[DFT-PBE] TiHfGe2O8 [Cm] (remark: doubtful): hole mass (harmonic mean over directions) = 6.622 m_e
[DFT-r2SCAN] GeSi4C5 [Cm]: hole mass (harmonic mean over directions) = 0.450 m_e
[DFT-PBE] TaTlO4 [Cmc21] (remark: doubtful): hole mass (harmonic mean over directions) = 3.685 m_e
[DFT-PBE] chalcopyrite BeSiN2, +1.6% uniaxial strain along [001], other dimensions held: hole mass (harmonic mean over directions) = 0.849 m_e